- an isolated pair of neutral He and V atoms, lowest electronic state found, head-on collision, by centre-of-mass energy: scalar-relativistic CCSD(T) (remark: not checked against measurements) closest-approach distance at 1 eV 1.619 Å, closest-approach distance at 3 eV 1.319 Å, closest-approach distance at 10 eV 1.054 Å, closest-approach distance at 30 eV 0.807 Å, closest-approach distance at 100 eV 0.545 Å, closest-approach distance at 300 eV 0.3662 Å